First-principles data

[r2SCAN+rVV10//rev-vdW-DF2] surface reaction CH3Cl_ads → CH3_ads + Cl_ads on single-crystal Ru(0001) (remark: not checked against measurements): reaction energy (each species adsorbed separately) = -2.19 eV
[HSE06 ΔSCF on r2SCAN+rVV10 geometries] In0.5Ga0.5As(110) (clean surface), surface Ga atom (bonded to 3 As; 0.8 Å below the surface's top heavy atom; one of 3 alike) (remark: its lab check passed, but had no case like this; the alloy is an ordered stand-in; its calibration, in a metal, may not carry over): core-level Ga 2p3/2 binding energy (from the vacuum level, calibrated to one measured line) = 1122.06 eV
[DD-r2SCAN] zinc-blende GaP [F-43m], Si on Ga's site next to interstitial H, in its lowest form at each charge (remark: not checked against measurements): relaxation volume (charge 0) = -1.6 Å³, slope of the formation energy with tensile biaxial strain in the (001) plane (charge 0) = 10 meV/%, slope of the formation energy with tensile strain under uniaxial stress along [110] (charge 0, minimum over orientations) = -4 meV/%, slope of the formation energy with tensile strain under uniaxial stress along [110] (charge 0, maximum over orientations) = 14 meV/%
[optB88-vdW//rev-vdW-DF2] Mo(C2H5)I3 + H → MoI3 + C2H6 reaction with all species adsorbed on Mo(110) (remark: the same calculation in rev-vdW-DF2 missed its lab check; further bonds break past the saddle): activation barrier from the separately adsorbed reactants = 0.89 eV
[PBEsol ΔSCF on r2SCAN geometries] monoclinic HfO2, Al_Hf-Al_Hf associate, charge 0, atom: O with 1 O at 1.48 Å, 1 Al at 1.86 Å and 1 Hf at 2.36 Å, 1.9 Å from the defect (remark: such values missed their lab check): core-level O 1s binding-energy shift (relative to the same site in the perfect crystal) = 1.86 eV, core-level O 1s binding-energy shift (relative to the mean over O's sites in the perfect crystal) = 2.10 eV
[CCSD(T)//ωB97X-D3(BJ)] gas-phase dissociative ionization e⁻ + BH2(SMe) → BH2⁺ + SMe + 2 e⁻ (remark: not checked against measurements): thermochemical threshold energy at 0 K = 12.97 eV
[PBEsol at r2SCAN's lattice] GaN, F_N-B_Ga associate, charge 0, C3v symmetry, local vibrational mode: the 2nd highest of 5, 2-fold degenerate (remark: may lie within the host's longitudinal optical band): harmonic wavenumber = 785 cm-1
[ωB97M-V//ωB97X-D3(BJ)] gas-phase dissociation TiCl3(OtBu)⁺ → TiCl3⁺ + OtBu (remark: not checked against measurements; the ion is at best metastable): dissociation energy at 0 K = 3.18 eV
[PBEsol] wz-Al0.75Sc0.25N with a cation-site Y concentration of 4.17%, zero pressure, one Al34Sc12Y2N48 SQS (remark: the same calculation in r2SCAN+rVV10 missed its lab check): electromechanical coupling kt² = 18.2 %
[r2SCAN] monoclinic ZrHfO4 [Pc, #7], H_i-Al_Zr associate, polar orthorhombic phase, Hf and Zr in alternate (001) planes, charge 0, C1 symmetry, atom: the defect's H, with 1 O and 1 Hf as neighbours (remark: further local modes may be missing): bond angle O-H-Hf = 143 degrees, distance H···O (to the nearest acceptor that the O-H faces) = 1.84 Å, distance O···O (to the nearest acceptor that the O-H faces) = 2.75 Å, angle O-H···O (to the nearest acceptor that the O-H faces) = 152 degrees
[r2SCAN] Ag [Fm-3m], Zn on Ag's site (remark: the same calculation in PBEsol missed its lab check): relaxation volume = -3.1 Å³, slope of the formation energy with tensile biaxial strain in the (111) plane = 22 meV/%, slope of the formation energy with tensile strain under uniaxial stress along [100] = 3 meV/%
[r2SCAN+rVV10] bare Si(100), with buckled dimers (p(2×2)), reaction Si3H8 → SiH(SiH3)2* + H*, 1.18 nm² cell: length of the new Si-Si bond in the product = 2.35 Å, length of the new H-Si bond in the product = 1.50 Å